- cesium fluoride (100) with a titanium nitride (100) overlayer: r2SCAN+rVV10 minimum atom–atom distance between film and substrate 2.37 angstrom, interface dipole Δ 3.03 eV